FeTaO4 (P2/c) by r2SCAN+U+rVV10 => shear modulus 50.2 GPa, modulus of elasticity 138 GPa
YScO3 (R-3) by r²SCAN => shear modulus 73 GPa, modulus of elasticity 191 GPa
ScBeCH (#186) by r²SCAN => shear modulus 124 GPa, modulus of elasticity 289 GPa
SrMn2As2 (I4/mmm) by r²SCAN => shear modulus 22 GPa, modulus of elasticity 58 GPa
TiMn₇Ni₈Sb₈ (#216) by r²SCAN => shear modulus 58 GPa, modulus of elasticity 148 GPa
LaMgSi2 (Cmcm) by r²SCAN => shear modulus 42 GPa, modulus of elasticity 106 GPa
NbFeB (P-62m) by r²SCAN => shear modulus 169 GPa, modulus of elasticity 410 GPa
beta-ferric oxide by r2SCAN+U => shear modulus 83 GPa, modulus of elasticity 219 GPa [lab value: Fe2O3 (hematite, R-3c): shear modulus 91 GPa (298 K), Young's modulus 200 GPa (approximate)]
ZnInGaS4 (P21/m) by r2SCAN+rVV10 => shear modulus 25 GPa, modulus of elasticity 64 GPa
SrLaCrTcO₆ (#4) by r2SCAN+U => shear modulus 89 GPa, modulus of elasticity 228 GPa
Ti₄Mn₆AlGe (#166) by r²SCAN => shear modulus 92 GPa, modulus of elasticity 202 GPa
Mn₂SiN₃ (#36) by r²SCAN => shear modulus 63 GPa, modulus of elasticity 168 GPa
Ni₂Pd₅Cu₄Au (#123) by PBEsol => shear modulus 58 GPa, modulus of elasticity 158 GPa
B1 scandium antimonide by PBEsol => shear modulus 38 GPa, modulus of elasticity 96 GPa
Nb₃S₄ (#176) by r2SCAN+rVV10 => shear modulus 55 GPa, modulus of elasticity 139 GPa
Zr₆NS₈O₃₃F₉ (#1) by r²SCAN => shear modulus 5 GPa, modulus of elasticity 14 GPa